Computed values

Formula & System & Functional & Remark & Result \\
\hline
Ir(111) slab with a p(2×2) array of O adatoms in threefold fcc positions (¼ monolayer) & reacted ClF3 (split into Cl (on Ir) and 3 × F (on Ir)), adsorbed at an areal density of 0.98/nm² & r2SCAN on r2SCAN+rVV10 geometries & other products may be lower & work function with the adsorbate 6.62 eV \\
near-interfacial V_O defect with one Cl atom added, a-SiO$_2$ on a-InGaZnO$_4$, model #2 & in the amorphous InGaZnO$_4$, 1.3 Å away from interface 2 & HSE & one site in one model; a lower structure may be missing; not checked against measurements & passivation reaction energy (negative if exothermic) exchanging atoms with Cl2 molecules (Fermi level at mid-gap of amorphous InGaZnO4) -0.38 eV; passivation reaction energy (negative if exothermic) from HCl, releasing 1/2 H2 (Fermi level at mid-gap of amorphous InGaZnO4) 0.60 eV \\